First-principles data

We ran rev-vdW-DF2 on atomic Al adsorbed on Al/Sc-terminated Al3Sc(111) precovered with 16.4 Al per nm² (1.16 nm² cell) (remark: the surface itself rearranges; the layer rearranges into a lower form than its reference; an adsorbed state may be short-lived) and found that its shortest bond between an Al atom of the adsorbate and an Al atom of the surface is 2.67 angstrom. We ran DFT-HSE06 on self-trapped holes (a peroxide at charge +2) in amorphous InGaZnO4 (on atoms within a few Å of an O site at the top of the valence band, originally bonded to Ga at 1.79 Å, Zn at 1.90 Å, Zn at 2.05 Å, Fermi level at the conduction band minimum, against the perfect film) (remark: a learned potential made the glass; not checked against measurements, and a related check on crystals missed; a single hole may be bound too weakly; one site in one model) and found that its defect formation energy, q = +1 is 1.72 eV.